Within DFT-PBEsol, Mg₂Ge₂P₃Sb (C2) is found to have an electron effective mass m* of 0.19 m_0.